Calculated properties

When Ba5CmO6 [C2/m] is calculated with r2SCAN meta-GGA, the mean Bader charge on barium atoms is 1.36 e, the average Bader charge of Cm is 1.97 e and the mean Bader charge on oxygen atoms is -1.47 e.

When VAl2S4 [C2/m] is calculated with r2SCAN meta-GGA, the mean Bader charge on aluminum atoms is 2.37 e, the mean Bader charge on vanadium atoms is 1.33 e and the mean Bader charge on sulfur atoms is -1.52 e.